PdF5 in C2/c, No. 15
functional: r²SCAN+rVV10
electron mass (at 7° from a): 2.8 m_e
electron mass (at 7° from the normal to the ab plane): 12 m_e
electron mass (along b): 12 m_e